Simulation summary

| compound | symmetry | method | remark | computed energy difference ΔE (absorption onset minus band gap) [eV] | direct absorption edge (α = 10 μm⁻¹) [eV] | 589 nm absorption coefficient due to k-conserving transitions [per μm] | ideal PCE at 0.5 μm absorber thickness (direct transitions only) [%] |
|---|---|---|---|---|---|---|---|
| Cs<sub>2</sub>IrO<sub>2</sub>F<sub>4</sub> | No. 12 | r²SCAN shifted to the HSE06 gap | - | 0.02 | 2.75 | 1.8 | 8.1 |
| Ga<sub>2</sub>TeSe<sub>4</sub> | No. 87 | r²SCAN+rVV10 shifted to the HSE06 gap | - | 0.34 | 2.69 | 0.00 | 10.1 |
| Ca2Ag3RuO6 | C2/m | r²SCAN shifted to the HSE06 gap | - | 0.07 | 2.59 | 1.6 | 20.8 |
| BaAu2SiSe3S | P1 | r²SCAN+rVV10 shifted to the HSE06 gap | - | 1.13 | 3.11 | 0.46 | 10.9 |
| RhPSe | No. 31 | r²SCAN shifted to the HSE06 gap | - | 1.06 | 2.01 | 24 | 6.2 |
| Rb<sub>2</sub>TbErSe<sub>4</sub> | No. 10 | r²SCAN+rVV10 shifted to the HSE06 gap | 4f levels left out | 0.76 | 3.55 | 0.00 | 1.3 |
| Cs<sub>3</sub>Na<sub>2</sub>CuAs<sub>2</sub> | No. 194 | r²SCAN+rVV10 shifted to the HSE06 gap | - | 0.61 | 1.97 | 19 | 19.5 |
| Rb<sub>2</sub>LiNp<sub>3</sub>S<sub>8</sub> | No. 1 | r²SCAN+rVV10 shifted to the HSE06 gap | - | 0.16 | 1.84 | 11 | 27.5 |
| ZrNb3O6 | R-3 | r²SCAN shifted to the HSE06 gap | - | 0.25 | 2.88 | 0.00 | 16.1 |
| NiIn<sub>2</sub>Se<sub>4</sub> | No. 1 | r²SCAN+rVV10 shifted to the HSE06 gap | - | 0.14 | 2.34 | 4.3 | 23.7 |
| La<sub>2</sub>Pr<sub>2</sub>O<sub>4</sub>Se<sub>3</sub> | No. 38 | r²SCAN shifted to the HSE06 gap | 4f levels left out | 0.13 | 2.46 | 0.00 | 14.4 |
| CrVSe<sub>4</sub> | No. 187 | r²SCAN+rVV10 shifted to the HSE06 gap | - | 0.36 | 0.66 | 30 | 1.9 |
| MgCdSn2P4 | I-4 | r²SCAN+rVV10 shifted to the HSE06 gap | - | 0.08 | 2.62 | 3.8 | 25.7 |
| Na<sub>2</sub>NdPmTe<sub>4</sub> | No. 10 | r²SCAN+rVV10 shifted to the HSE06 gap | 4f levels left out | 0.94 | 2.71 | 0.00 | 5.9 |
| Tl5PS4Br2 | Amm2 | r²SCAN+rVV10 shifted to the HSE06 gap | - | 0.50 | 3.11 | 0.12 | 12.7 |
| PbNiPdO<sub>4</sub> | No. 74 | r²SCAN+U shifted to the HSE06 gap | - | 0.13 | 1.10 | 29 | 27.5 |